Calculated properties

monoclinic HfMgO6Y2(10-1) (space group P21/c), terminated by 2 O over O | r2SCAN meta-GGA | surface formation energy 1.64 J/m2
monoclinic Ca2O8V3(100) (space group C2/m), terminated by Ca over 4 O | r2SCAN+U | surface formation energy 1.10 J/m2
tetragonal Al5Rh4Ru(001) (space group P4/mmm), terminated by half a plane of Al over Rh, Al and Rh | r2SCAN meta-GGA | surface formation energy 2.65 J/m2
monoclinic Bi2LaS6Sr(010) (space group P21/c), terminated by S over S (out of BiS), Bi (out of BiS) and S | r2SCAN+rVV10 | surface formation energy 0.74 J/m2
double perovskite CoIrLa2O6(11-3), terminated by O over 3 O | r2SCAN meta-GGA | surface formation energy 1.34 J/m2
monoclinic GaPt2Sn(001) (space group P21/m), terminated by Ga over 2 Pt | r2SCAN meta-GGA | surface formation energy 1.05 J/m2
NiTa2O6 (space group P42/mnm), (110) surface, ending in 2 O over O | r2SCAN+U | surface formation energy 1.18 J/m2
hexagonal B2LaRu3(10-10) (space group P6/mmm), terminated by half a plane of LaRu over B | r2SCAN meta-GGA | surface formation energy 2.13 J/m2